- PdAgZn2 in Fm-3m, (110) surface, 8.7 Å film: r²SCAN surface energy 1.12 J/m²
- PtRu₆Ta₅ (010) in Immm, No. 71, 10.2 Å film: HSE06 (remark: doubtful: it includes the strain energy of another functional's geometry) surface energy 2.64 J/m²
- GeSi₃TiZr (100) in C2, No. 5, 6.5 Å film: MACE-MPA-0 (machine-learned potential) surface energy 1.55 J/m²
- BCaNPd (100) in P4/nmm, No. 129, 16.8 Å film: LDA (remark: doubtful: it includes the strain energy of another functional's geometry) surface energy 1.51 J/m²
- PdRh₂ (100) in I4/mmm, No. 139, 6.7 Å film: BLYP (remark: doubtful: it includes the strain energy of another functional's geometry) surface energy 1.41 J/m²
- MnMoV₂ (110) in F-43m, No. 216, 6.2 Å film: PBEsol surface energy 3.22 J/m²
- ordered In₀.₂Al₀.₈Sb (100) in I-4, No. 82, 9.8 Å film: PET-OMat-S (machine-learned potential) surface energy 0.73 J/m²
- ordered Rb₀.₅Li₀.₅Cl (100) in Cmcm, No. 63, 10.2 Å film: PET-OMat-S+D3(BJ) (machine-learned potential) surface energy 0.36 J/m²
- GeScZr (001) in P4/nmm, No. 129, 15.0 Å film: rev-vdW-DF2 (remark: doubtful: it includes the strain energy of another functional's geometry) surface energy 1.09 J/m²
- CaMg₅Pt₆ (010) in Cmmm, No. 65, 6.4 Å film: PET-MAD-S 1.6 (machine-learned potential) surface energy 1.49 J/m²
- AuGa₃Sc₂ (11-20) in P3m1, No. 156, 8.6 Å film: PBEsol surface energy 1.52 J/m²
- AsLaPdRhSb (100) in P4/nmm, No. 129, 8.9 Å film: SevenNet-0 (machine-learned potential) surface energy 0.71 J/m²
- O₅TaV (100) in P4/n, No. 85, 13.6 Å film: WC (remark: doubtful: it includes the strain energy of another functional's geometry) surface energy 0.70 J/m²
- Cr₂W (001) in I4/mmm, No. 139, 17.6 Å film: PBEsol surface energy 3.78 J/m²
- CoIrSi₂Sr (100) in I-4m2, No. 119, 8.0 Å film: OFR2 (remark: doubtful: it includes the strain energy of another functional's geometry) surface energy 1.58 J/m²
- Au₃Cu₄Rh (100) in C2/m, No. 12, 6.0 Å film: r²SCAN+SOC (remark: doubtful: it includes the strain energy of another functional's geometry) surface energy 1.61 J/m²
- Br₂ORb₄ (100) in I4/mmm, No. 139, 5.4 Å film: SevenNet-0 (machine-learned potential) surface energy 0.10 J/m²
- La₃O₆Sc (010) in Amm2, No. 38, 14.0 Å film: HSE12s+SOC (remark: doubtful: it includes the strain energy of another functional's geometry) surface energy 1.60 J/m²
- CaNi₅Sc₄ (110) in P4/mmm, No. 123, 9.0 Å film: r²SCAN surface energy 1.27 J/m²
- CaCuY₂ (110) in P4/mmm, No. 123, 4.9 Å film: HSE06 (remark: doubtful: it includes the strain energy of another functional's geometry) surface energy 0.76 J/m²
- Au₂GaLa₂ (100) in P4/mbm, No. 127, 15.7 Å film: r²SCAN+SOC (remark: doubtful: it includes the strain energy of another functional's geometry) surface energy 1.06 J/m²
- KScSe₂ (11-20) in R-3m, No. 166, 5.9 Å film: PET-MAD-S 1.6 (machine-learned potential) surface energy 0.64 J/m²
- UBi2O6 in P-3m1, (11-20) surface, 3.9 Å film: r²SCAN surface energy 0.27 J/m²
- Cu₂Ni₃Ru₂ (11-20) in R3m, No. 160, 6.4 Å film: PBEsol surface energy 2.49 J/m²